Relaxed structures from a DFT study of N on Si's site near the interface of SiO2 on the polar faces of 4H-SiC

They can include metastable forms and reference structures, such as a clean host or a free molecule. Learned potentials proposed many of the starting structures, and made any amorphous part.

A periodic cell (C91H8NO63Si119, charge +3), relaxed in HSE06:
282
Lattice="11.0972 0 0 -0.4268 11.089 0 -0.8096 0.6209 25.9901" pbc="T T T"
O 9.664 5.682 0.421
C 4.167 4.667 0.487
C 4.979 1.666 0.631
C 6.196 7.002 0.567
C 3.198 7.622 0.601
C 8.17 9.006 0.566
C 10.848 0.045 0.737
C 7.998 1.059 0.722
C 1.952 2.349 0.749
C 7.155 3.954 0.715
C 0.165 8.212 0.746
C 5.302 9.859 0.749
C 2.328 10.542 0.735
C 10.11 2.974 0.808
C 1.12 5.23 0.752
N 7.489 7.699 1
Si 3.688 2.908 1.232
Si 2.86 5.845 1.177
Si 7.006 10.379 1.239
Si 6.641 2.207 1.331
Si 8.871 4.233 1.319
Si 5.845 5.173 1.254
Si 4.854 8.151 1.3
Si 1.911 8.803 1.318
Si 9.974 9.426 1.342
Si 4.039 11.074 1.347
Si 1.482 0.63 1.369
Si 0.701 3.522 1.419
Si -0.092 6.497 1.357
Si 9.676 1.306 1.505
C 7.788 7.422 2.162
C 3.662 2.902 3.147
C 2.809 5.835 3.112
C 1.494 0.654 3.24
C 6.637 2.165 3.206
C 8.809 4.374 3.181
C 5.795 5.133 3.157
C -0.212 6.531 3.202
C 4.917 8.075 3.185
C 1.924 8.79 3.198
C 10.009 9.486 3.224
C 7.062 10.305 3.162
C 4.059 11.041 3.219
C 9.641 1.36 3.324
C 0.671 3.584 3.271
C 7.924 7.315 3.431
Si 5.341 3.384 3.835
Si 2.391 4.117 3.834
Si 4.491 6.345 3.828
Si 1.55 7.056 3.825
Si 6.189 0.445 3.852
Si 3.212 1.179 3.855
Si 0.249 1.874 3.933
Si 8.344 2.607 3.868
Si 10.506 4.813 3.894
Si 7.467 5.451 3.913
Si 6.525 8.668 3.92
Si 3.62 9.315 3.856
Si 0.652 10.022 3.87
Si 8.751 10.736 3.908
Si 9.755 7.809 3.957
C 6.198 0.418 5.731
C 3.209 1.17 5.742
C 8.332 2.635 5.737
C 5.343 3.383 5.72
C 2.377 4.12 5.723
C 7.477 5.579 5.747
C 4.487 6.343 5.713
C 1.513 7.061 5.71
C 3.629 9.299 5.737
C 0.642 10.022 5.75
C 0.23 1.887 5.787
C 10.475 4.841 5.751
C 9.628 7.795 5.779
C 6.606 8.573 5.756
C 8.747 10.742 5.769
Si 1.51 0.662 6.408
Si 9.609 1.391 6.388
Si 6.614 2.14 6.374
Si 3.641 2.886 6.391
Si 0.676 3.616 6.388
Si 8.773 4.344 6.39
Si 5.744 5.104 6.376
Si 2.789 5.836 6.383
Si -0.174 6.556 6.392
Si 7.891 7.324 6.381
Si 4.891 8.063 6.394
Si 1.927 8.791 6.385
Si 10.042 9.539 6.418
Si 7.04 10.294 6.421
Si 4.06 11.026 6.391
C 9.595 1.389 8.243
C 6.604 2.126 8.241
C 0.668 3.624 8.247
C 8.755 4.353 8.24
C 5.748 5.111 8.234
C -0.187 6.575 8.241
C 7.883 7.33 8.227
C 1.501 0.665 8.279
C 3.638 2.883 8.271
C 2.78 5.841 8.264
C 4.903 8.063 8.262
C 1.926 8.791 8.259
C 10.032 9.532 8.276
C 7.033 10.282 8.284
C 4.056 11.019 8.271
Si 7.011 3.854 8.839
Si 9.185 6.111 8.832
Si 7.894 0.921 8.925
Si 4.903 1.65 8.944
Si 1.933 2.396 8.928
Si 10.065 3.1 8.855
Si 4.052 4.605 8.923
Si 1.077 5.339 8.92
Si 6.18 6.83 8.898
Si 3.204 7.563 8.924
Si 0.22 8.298 8.907
Si 8.315 9.048 8.913
Si 5.325 9.785 8.932
Si 2.352 10.519 8.916
Si -0.643 11.267 8.914
C 10.067 3.091 10.7
C 6.996 3.846 10.676
C 9.176 6.12 10.664
C 7.891 0.923 10.818
C 1.923 2.407 10.819
C 4.051 4.607 10.814
C 1.066 5.34 10.811
C 6.179 6.83 10.778
C 3.205 7.565 10.812
C 0.207 8.293 10.78
C 8.306 9.044 10.79
C 5.321 9.783 10.82
C 2.341 10.521 10.79
C -0.656 11.274 10.789
C 4.894 1.648 10.857
Si 8.745 4.352 11.095
Si 1.485 0.673 11.408
Si 5.784 5.091 11.393
Si -0.244 6.559 11.401
Si 7.894 7.297 11.395
Si 1.909 8.798 11.42
Si 10.025 9.541 11.397
Si 7.03 10.281 11.447
Si 9.598 1.425 11.46
Si 6.617 2.164 11.457
Si 3.613 2.898 11.506
Si 0.617 3.619 11.46
Si 2.777 5.841 11.458
Si 4.912 8.06 11.472
Si 4.032 10.997 11.485
C 8.746 4.337 12.812
C 1.481 0.676 13.255
C 5.825 5.081 13.264
C -0.278 6.53 13.29
C 7.908 7.268 13.278
C 1.883 8.794 13.282
C 10.021 9.556 13.254
C 7.023 10.282 13.327
C 9.588 1.451 13.417
C 6.627 2.179 13.377
C 0.57 3.623 13.397
C 2.791 5.856 13.35
C 4.925 8.054 13.401
C 4.021 10.979 13.397
C 3.588 2.919 13.458
Si 10.201 4.79 13.842
Si 7.646 5.434 13.792
Si 9.602 7.813 13.846
Si 8.363 2.88 13.873
Si 4.56 6.296 13.923
Si 1.428 7.07 13.891
Si 0.621 10.044 13.877
Si 8.735 10.774 13.928
Si 6.168 0.433 13.97
Si 3.161 1.143 13.969
Si 0.228 1.871 13.986
Si 5.353 3.415 13.963
Si 2.248 4.195 14.04
Si 6.67 8.526 13.963
Si 3.556 9.213 14.034
C 8.729 4.405 15.128
H 1.263 7.143 15.336
O 4.786 6.159 15.547
O 9.544 7.947 15.472
O 0.659 10.21 15.516
O 6.026 0.468 15.579
O 2.935 1.019 15.594
O 0.415 1.657 15.64
O 5.509 3.634 15.588
O 1.974 4.486 15.647
O 6.998 8.565 15.587
O 3.309 8.938 15.643
O 8.742 10.514 15.553
Si 8.494 9.006 16.125
Si 1.505 0.538 16.215
H 8.713 4.448 16.213
Si 5.165 4.912 16.522
Si 6.165 0.791 17.144
H 10.367 1.786 17.075
Si 2.375 5.136 17.087
O 2.426 6.748 17.075
Si 3.037 8.25 17.105
O 7.399 1.818 17.308
O 3.851 4.56 17.396
O 4.835 1.516 17.744
O 6.239 5.285 17.662
O 8.748 8.952 17.694
O 4.483 8.218 17.806
O 1.151 11.482 17.819
O 9.974 1.57 17.928
O 6.01 10.448 17.864
O 2.012 9.085 18.043
O 1.466 4.609 18.32
Si 8.564 2.181 18.36
O 8.683 3.795 18.54
Si 5.539 9.1 18.629
O 8.919 6.49 18.723
Si 8.349 7.994 18.925
Si 1.414 10.301 18.922
O 6.742 8.096 19.017
Si 4.502 2.265 19.147
O 2.948 2.671 19.344
Si 5.834 5.067 19.254
O 5.442 3.517 19.447
Si 8.647 5.093 19.504
O 8.126 1.458 19.746
Si 1.811 3.759 19.662
H 4.781 5.969 19.716
O 0.044 9.975 19.719
O 4.847 9.58 20.001
O 7.173 5.265 20.148
O 2.461 10.663 20.123
O 0.464 3.03 20.2
O 4.91 1.188 20.275
O 8.98 8.589 20.281
Si 3.998 10.787 20.618
O 9.716 4.867 20.701
Si 10.018 9.68 20.831
O 2.27 4.759 20.902
Si 8.616 1.164 21.235
Si -0.591 3.588 21.298
O 9.193 10.986 21.314
O 9.454 2.459 21.747
O 0.717 6.634 21.978
O 7.293 0.927 22.175
Si 1.498 5.235 22.239
O -0.425 9.015 22.18
O 4.394 10.721 22.199
O 0.317 4.144 22.559
Si 0.003 7.689 22.945
Si 5.556 11.518 22.98
O 2.47 5.511 23.532
O 9.76 7.045 23.743
O 5.263 1.542 23.891
O 1.092 7.981 24.121
O 4.127 3.707 24.198
O 6.802 8.138 24.245
O 3.936 8.183 24.19
O 6.094 10.526 24.152
O 9.807 2.07 24.321
O 8.737 4.569 24.315
O 5.086 5.989 24.254
O 2.426 10.135 24.33
O 8.694 10.419 24.307
O 0.014 11.235 24.324
O 2.634 1.602 24.382
Si 3.677 5.18 24.55
Si 4.095 2.215 24.73
Si 5.338 7.524 24.662
Si 2.454 8.579 24.729
Si 7.31 9.66 24.672
Si 9.605 5.853 24.796
Si 9.65 11.642 24.849
Si 1.518 11.328 24.877
Si 8.829 3.103 25.077
O 7.491 2.126 25.345
O 0.017 5.581 25.344
H 1.042 3.001 25.648
H 6.323 4.528 25.612
H -0.625 8.843 25.642
H 4.467 10.491 25.646

A periodic cell (C91H8NO63Si119, charge +2, net moment 1 μB), relaxed in HSE06:
282
Lattice="11.0972 0 0 -0.4268 11.089 0 -0.8096 0.6209 25.9901" pbc="T T T"
O 9.687 5.661 0.363
C 4.167 4.679 0.511
C 4.976 1.675 0.637
C 6.275 7.029 0.587
C 3.212 7.629 0.608
C 8.146 8.944 0.6
C 7.999 1.051 0.727
C 7.15 3.959 0.724
C 2.324 10.551 0.746
C 10.844 0.045 0.761
C 1.948 2.356 0.763
C 10.101 2.984 0.819
C 1.115 5.244 0.762
C 0.158 8.222 0.752
C 5.293 9.873 0.754
C 7.508 7.692 1.035
Si 3.686 2.921 1.245
Si 2.856 5.853 1.195
Si 6.642 2.213 1.34
Si 8.862 4.263 1.333
Si 5.86 5.205 1.275
Si 4.871 8.166 1.316
Si 1.906 8.807 1.328
Si 6.997 10.371 1.258
Si 1.475 0.636 1.384
Si 0.695 3.533 1.428
Si -0.125 6.506 1.363
Si 9.948 9.418 1.366
Si 4.033 11.085 1.357
Si 9.673 1.313 1.518
N 8.146 7.079 2.011
C 2.807 5.843 3.124
C 6.637 2.171 3.213
C 3.665 2.908 3.158
C 8.806 4.38 3.196
C 5.802 5.144 3.171
C -0.213 6.538 3.212
C 4.915 8.081 3.186
C 1.924 8.795 3.205
C 10.007 9.484 3.241
C 7.062 10.314 3.163
C 4.059 11.047 3.226
C 1.494 0.657 3.253
C 9.639 1.368 3.336
C 0.671 3.589 3.28
C 7.922 7.316 3.363
Si 5.351 3.401 3.836
Si 2.391 4.124 3.838
Si 4.497 6.351 3.827
Si 1.535 7.06 3.827
Si 6.196 0.443 3.852
Si 3.213 1.184 3.86
Si 0.248 1.879 3.938
Si 8.345 2.627 3.871
Si 10.501 4.824 3.895
Si 7.49 5.539 3.912
Si 6.598 8.602 3.865
Si 3.628 9.315 3.855
Si 0.642 10.018 3.873
Si 8.751 10.736 3.906
Si 9.675 7.789 3.951
C 6.201 0.419 5.734
C 3.212 1.174 5.749
C 8.334 2.638 5.744
C 5.346 3.387 5.726
C 2.379 4.124 5.73
C 4.492 6.346 5.716
C 1.516 7.065 5.717
C 6.619 8.566 5.737
C 3.635 9.302 5.739
C 0.232 1.891 5.794
C 10.476 4.846 5.758
C 7.479 5.579 5.765
C 9.632 7.799 5.793
C 0.646 10.025 5.757
C 8.751 10.745 5.772
Si 1.512 0.664 6.408
Si 9.609 1.392 6.386
Si 6.617 2.142 6.371
Si 3.646 2.891 6.39
Si 0.676 3.623 6.387
Si 8.769 4.351 6.39
Si 5.755 5.108 6.375
Si 2.794 5.842 6.381
Si -0.175 6.566 6.39
Si 7.897 7.324 6.379
Si 4.909 8.068 6.379
Si 1.932 8.794 6.382
Si 10.044 9.534 6.415
Si 7.042 10.282 6.406
Si 4.065 11.027 6.388
C 9.599 1.391 8.247
C 6.608 2.128 8.245
C 8.76 4.355 8.248
C 5.75 5.113 8.24
C -0.182 6.578 8.247
C 7.886 7.334 8.235
C 1.505 0.668 8.284
C 3.641 2.886 8.276
C 0.672 3.627 8.252
C 2.785 5.844 8.268
C 4.91 8.066 8.259
C 1.931 8.795 8.263
C 10.036 9.537 8.281
C 7.037 10.283 8.282
C 4.06 11.021 8.274
Si 7.015 3.857 8.838
Si 9.189 6.115 8.831
Si 7.897 0.921 8.92
Si 4.908 1.653 8.941
Si 1.937 2.4 8.927
Si 10.068 3.103 8.855
Si 4.056 4.608 8.922
Si 1.081 5.343 8.918
Si 6.185 6.833 8.896
Si 3.211 7.566 8.919
Si 0.224 8.301 8.905
Si 8.319 9.05 8.91
Si 5.33 9.787 8.927
Si 2.356 10.522 8.914
Si -0.64 11.269 8.912
C 10.072 3.094 10.705
C 7.001 3.849 10.68
C 9.181 6.123 10.669
C 7.895 0.926 10.819
C 1.927 2.41 10.823
C 4.056 4.61 10.819
C 1.071 5.343 10.815
C 6.183 6.833 10.781
C 3.211 7.569 10.814
C 0.212 8.296 10.784
C 8.311 9.048 10.793
C 5.325 9.786 10.821
C 2.346 10.524 10.794
C -0.651 11.277 10.792
C 4.899 1.651 10.861
Si 8.75 4.355 11.094
Si 1.49 0.676 11.408
Si 5.788 5.094 11.392
Si -0.24 6.562 11.399
Si 7.898 7.301 11.392
Si 1.914 8.8 11.418
Si 10.03 9.544 11.395
Si 7.034 10.284 11.445
Si 9.603 1.427 11.457
Si 6.622 2.167 11.455
Si 3.618 2.901 11.505
Si 0.622 3.622 11.459
Si 2.782 5.844 11.457
Si 4.917 8.063 11.469
Si 4.037 11 11.484
C 8.752 4.34 12.813
C 1.486 0.679 13.259
C 5.83 5.084 13.267
C -0.273 6.533 13.292
C 7.912 7.271 13.281
C 1.888 8.798 13.285
C 10.026 9.559 13.257
C 7.028 10.285 13.329
C 9.593 1.454 13.421
C 6.632 2.182 13.379
C 0.575 3.626 13.402
C 2.796 5.86 13.354
C 4.929 8.058 13.405
C 4.027 10.983 13.401
C 3.593 2.922 13.462
Si 10.206 4.793 13.842
Si 7.651 5.437 13.792
Si 9.607 7.816 13.846
Si 8.368 2.883 13.872
Si 4.565 6.3 13.923
Si 1.433 7.073 13.891
Si 0.626 10.046 13.878
Si 8.739 10.777 13.927
Si 6.174 0.437 13.97
Si 3.166 1.147 13.97
Si 0.232 1.874 13.987
Si 5.359 3.419 13.963
Si 2.254 4.198 14.042
Si 6.674 8.53 13.962
Si 3.562 9.217 14.035
C 8.734 4.408 15.129
H 1.27 7.147 15.336
O 4.792 6.163 15.55
O 9.549 7.949 15.473
O 0.665 10.211 15.519
O 6.039 0.474 15.583
O 2.941 1.021 15.598
O 0.419 1.658 15.644
O 5.516 3.637 15.591
O 7.002 8.568 15.59
O 3.314 8.944 15.647
O 8.747 10.517 15.555
O 1.983 4.489 15.653
Si 8.498 9.009 16.124
Si 1.51 0.54 16.216
H 8.717 4.451 16.214
Si 5.173 4.916 16.522
Si 6.173 0.798 17.146
H 10.372 1.787 17.074
Si 2.385 5.14 17.091
O 2.434 6.753 17.081
Si 3.043 8.256 17.107
O 7.407 1.823 17.32
O 3.862 4.566 17.4
O 4.842 1.524 17.743
O 6.248 5.289 17.663
O 8.755 8.956 17.694
O 4.489 8.225 17.809
O 1.159 11.484 17.822
O 9.983 1.577 17.931
O 6.014 10.456 17.87
O 2.018 9.087 18.05
O 1.48 4.617 18.328
Si 8.575 2.187 18.37
O 8.693 3.802 18.547
Si 5.545 9.106 18.634
O 8.928 6.497 18.73
Si 8.357 8.002 18.928
Si 1.422 10.306 18.929
O 6.749 8.101 19.016
Si 4.511 2.269 19.149
O 2.959 2.679 19.349
Si 5.845 5.071 19.255
O 5.454 3.52 19.447
Si 8.659 5.099 19.512
Si 1.826 3.771 19.674
H 4.791 5.972 19.716
O 0.053 9.984 19.729
O 8.142 1.465 19.757
O 4.855 9.582 20.006
O 2.474 10.669 20.126
O 0.478 3.043 20.208
O 7.182 5.271 20.15
O 4.923 1.19 20.272
O 8.985 8.603 20.279
Si 4.01 10.792 20.628
O 9.728 4.876 20.707
Si 10.026 9.685 20.844
O 2.29 4.768 20.91
Si 8.628 1.174 21.25
Si -0.574 3.6 21.311
O 9.202 10.992 21.323
O 9.471 2.469 21.752
O 0.74 6.648 21.972
O 7.3 0.943 22.18
O -0.421 9.011 22.184
O 4.412 10.731 22.203
Si 1.521 5.252 22.252
O 0.338 4.159 22.564
Si 0.012 7.685 22.954
Si 5.557 11.551 22.994
O 2.489 5.537 23.539
O 9.779 7.017 23.728
O 5.242 1.592 23.858
O 1.095 7.989 24.126
O 4.114 3.734 24.215
O 3.928 8.211 24.184
O 6.764 8.194 24.191
O 6.083 10.594 24.192
O 9.797 2.055 24.333
O 8.767 4.548 24.296
O 5.083 6.026 24.306
O 2.413 10.149 24.335
O 0.003 11.235 24.338
O 2.626 1.613 24.388
O 8.678 10.409 24.35
Si 3.677 5.207 24.59
Si 4.084 2.238 24.738
Si 5.329 7.573 24.685
Si 2.451 8.594 24.742
Si 7.271 9.686 24.709
Si 9.629 5.832 24.798
Si 1.508 11.34 24.893
Si 9.641 11.635 24.883
Si 8.829 3.101 25.092
O 0.046 5.574 25.346
O 7.484 2.128 25.352
H 6.321 4.536 25.621
H -0.637 8.857 25.649
H 1.039 3.008 25.662
H 4.455 10.507 25.652

A periodic cell (C91H8NO63Si119, charge +1), relaxed in HSE06:
282
Lattice="11.0972 0 0 -0.4268 11.089 0 -0.8096 0.6209 25.9901" pbc="T T T"
C 4.065 4.693 0.522
N 8.316 9.313 0.63
C 7.961 1.098 0.744
C 4.936 1.647 0.654
C 3.198 7.641 0.667
C 10.866 0.177 0.769
C 1.887 2.43 0.765
C 9.994 3.12 0.808
C 7.02 3.896 0.812
C 0.887 5.359 0.759
C 6.416 6.879 0.846
C 0.129 8.32 0.789
C 5.347 9.819 0.782
C 2.322 10.577 0.758
C 8.973 6.208 0.964
Si 3.633 2.921 1.246
Si 2.723 5.886 1.196
Si 5.741 5.116 1.348
Si 9.942 9.568 1.338
Si 7.063 10.379 1.255
Si 1.472 0.697 1.387
Si 6.584 2.182 1.379
Si 0.595 3.614 1.406
Si 4.94 8.094 1.374
Si 1.885 8.838 1.35
Si 4.045 11.045 1.363
Si 9.631 1.409 1.509
Si 8.691 4.298 1.482
Si -0.301 6.642 1.482
C 7.768 6.898 1.543
C 7.852 7.237 3.026
C 2.735 5.842 3.135
C 3.611 2.895 3.168
C 5.709 5.092 3.222
C 4.864 8.064 3.228
C 1.887 8.806 3.228
C 9.964 9.515 3.216
C 7.041 10.297 3.163
C 4.03 11.03 3.237
C 1.462 0.67 3.26
C 9.597 1.388 3.338
C 6.586 2.14 3.254
C 0.611 3.611 3.274
C 8.722 4.33 3.314
C -0.234 6.569 3.305
Si 2.333 4.122 3.836
Si 4.429 6.333 3.839
Si 9.558 7.787 3.836
Si 6.586 8.544 3.775
Si 6.164 0.41 3.862
Si 3.178 1.172 3.862
Si 0.206 1.893 3.931
Si 8.288 2.605 3.924
Si 5.292 3.365 3.868
Si 10.441 4.835 3.916
Si 7.411 5.543 3.874
Si 1.488 7.074 3.861
Si 3.591 9.307 3.867
Si 0.598 10.024 3.868
Si 8.717 10.748 3.895
C 6.165 0.401 5.747
C 2.337 4.119 5.737
C 7.432 5.595 5.743
C 4.441 6.334 5.728
C 1.482 7.069 5.744
C 9.555 7.798 5.724
C 6.598 8.544 5.684
C 3.178 1.164 5.757
C 0.194 1.892 5.796
C 8.287 2.619 5.786
C 5.304 3.368 5.753
C 10.436 4.842 5.777
C 3.598 9.297 5.752
C 0.605 10.021 5.758
C 8.717 10.75 5.766
Si 1.473 0.66 6.404
Si 9.574 1.386 6.394
Si 6.576 2.122 6.389
Si 3.603 2.883 6.397
Si 0.635 3.621 6.39
Si 8.722 4.351 6.381
Si 5.714 5.103 6.367
Si 2.75 5.838 6.389
Si -0.231 6.577 6.362
Si 7.855 7.322 6.36
Si 4.882 8.059 6.356
Si 1.897 8.794 6.388
Si 9.996 9.522 6.385
Si 7.012 10.262 6.382
Si 4.03 11.017 6.392
C 8.722 4.353 8.247
C 5.719 5.107 8.239
C -0.223 6.582 8.233
C 7.855 7.329 8.226
C 4.886 8.061 8.248
C 1.473 0.663 8.286
C 9.571 1.382 8.256
C 6.572 2.116 8.26
C 3.606 2.879 8.285
C 0.638 3.623 8.258
C 2.752 5.838 8.276
C 1.9 8.794 8.271
C 10.003 9.526 8.266
C 7.008 10.269 8.27
C 4.029 11.015 8.281
Si 6.984 3.85 8.837
Si 9.155 6.112 8.823
Si 7.868 0.908 8.915
Si 4.875 1.645 8.945
Si 1.903 2.395 8.929
Si 10.034 3.099 8.851
Si 4.025 4.603 8.92
Si 1.044 5.344 8.91
Si 6.158 6.828 8.886
Si 3.185 7.564 8.911
Si 0.191 8.297 8.898
Si 8.29 9.04 8.9
Si 5.304 9.779 8.918
Si 2.327 10.518 8.916
Si -0.669 11.258 8.906
C 10.047 3.089 10.705
C 6.978 3.843 10.681
C 9.157 6.118 10.665
C 7.873 0.917 10.819
C 1.902 2.406 10.827
C 4.033 4.605 10.819
C 1.045 5.34 10.813
C 6.161 6.827 10.777
C 3.19 7.566 10.812
C 0.189 8.292 10.783
C 8.29 9.042 10.789
C 5.305 9.78 10.818
C 2.324 10.521 10.799
C -0.673 11.269 10.791
C 4.874 1.646 10.866
Si 8.727 4.351 11.09
Si 1.467 0.671 11.407
Si 5.767 5.089 11.386
Si -0.263 6.558 11.396
Si 7.877 7.296 11.386
Si 1.893 8.796 11.417
Si 10.009 9.538 11.393
Si 7.015 10.276 11.44
Si 9.582 1.42 11.453
Si 6.601 2.159 11.45
Si 3.595 2.898 11.502
Si 0.598 3.619 11.458
Si 2.76 5.841 11.451
Si 4.897 8.057 11.463
Si 4.018 10.994 11.482
C 8.736 4.336 12.81
C 1.472 0.674 13.261
C 5.815 5.079 13.261
C -0.288 6.529 13.292
C 7.897 7.266 13.277
C 1.875 8.793 13.289
C 10.013 9.554 13.258
C 7.015 10.278 13.326
C 9.579 1.449 13.423
C 6.618 2.176 13.376
C 0.56 3.624 13.407
C 2.781 5.856 13.351
C 4.917 8.053 13.4
C 4.017 10.977 13.401
C 3.578 2.92 13.459
Si 10.19 4.789 13.841
Si 7.635 5.433 13.787
Si 9.592 7.811 13.842
Si 8.353 2.879 13.87
Si 4.553 6.296 13.917
Si 1.419 7.068 13.892
Si 0.615 10.043 13.882
Si 8.726 10.772 13.926
Si 6.166 0.43 13.97
Si 3.157 1.144 13.961
Si 0.221 1.869 13.991
Si 5.346 3.413 13.957
Si 2.243 4.196 14.042
Si 6.662 8.524 13.96
Si 3.553 9.212 14.033
C 8.716 4.404 15.127
H 1.263 7.138 15.34
O 4.794 6.16 15.543
O 9.538 7.941 15.47
O 0.667 10.212 15.525
O 6.058 0.463 15.586
O 2.948 1.025 15.589
O 0.424 1.654 15.648
O 5.513 3.63 15.585
O 6.994 8.561 15.588
O 3.328 8.94 15.649
O 8.736 10.51 15.554
O 1.991 4.49 15.657
Si 8.491 9.002 16.124
Si 1.525 0.541 16.218
H 8.699 4.446 16.212
Si 5.186 4.914 16.514
H 10.394 1.776 17.082
Si 2.404 5.142 17.092
O 2.454 6.757 17.085
Si 3.083 8.254 17.114
Si 6.213 0.772 17.151
O 7.442 1.802 17.331
O 3.88 4.57 17.399
O 6.272 5.283 17.646
O 8.764 8.951 17.69
O 4.88 1.478 17.762
O 4.538 8.209 17.802
O 1.22 11.494 17.82
O 10.013 1.564 17.943
O 6.068 10.428 17.866
O 2.084 9.101 18.066
O 1.512 4.609 18.333
Si 8.607 2.179 18.383
O 8.727 3.799 18.527
Si 5.586 9.089 18.643
O 8.963 6.495 18.728
Si 8.402 8.002 18.942
Si 1.487 10.326 18.94
O 6.791 8.094 19.047
Si 4.555 2.241 19.159
Si 5.882 5.054 19.242
O 3 2.649 19.322
O 5.495 3.502 19.422
Si 8.7 5.091 19.503
Si 1.885 3.752 19.668
H 4.829 5.951 19.708
O 0.092 10.023 19.686
O 8.18 1.481 19.781
O 4.884 9.577 20.002
O 7.22 5.253 20.134
O 0.535 3.04 20.209
O 2.528 10.672 20.155
O 4.966 1.187 20.305
O 9.065 8.606 20.273
O 9.776 4.868 20.685
Si 4.072 10.783 20.671
Si -0.996 9.704 20.832
O 2.4 4.728 20.893
Si 8.685 1.181 21.273
Si -0.51 3.613 21.314
O 9.253 10.993 21.314
O 9.55 2.469 21.753
O 0.932 6.693 21.86
O -0.25 9.054 22.123
O 7.364 0.955 22.208
Si 1.627 5.271 22.213
O 4.531 10.697 22.232
O 0.417 4.21 22.532
Si 0.142 7.685 22.855
Si 5.629 11.573 23.052
O 9.851 6.971 23.39
O 2.566 5.556 23.517
O 5.233 1.634 23.806
O 8.75 4.545 24.144
O 1.183 7.944 24.09
O 4.141 3.757 24.275
O 6.17 10.743 24.328
O 0.021 11.324 24.338
O 2.653 1.611 24.377
O 9.762 2.124 24.354
O 5.135 6.048 24.386
O 6.759 8.359 24.385
O 2.41 10.131 24.358
O 8.747 10.45 24.36
O 4.039 8.231 24.479
Si 3.711 5.239 24.62
Si 9.434 5.973 24.582
Si 4.1 2.245 24.75
Si 2.484 8.584 24.815
Si 10.086 0.627 24.895
Si 5.459 7.545 24.928
Si 7.343 9.814 24.881
Si 1.523 11.35 24.903
Si 8.767 3.19 25.067
O 7.435 2.198 25.362
O -0.229 5.777 25.351
O 8.277 6.689 25.54
H 0.995 3.051 25.66
H 6.254 4.501 25.711
H -0.667 8.866 25.686
H 4.477 10.438 25.682
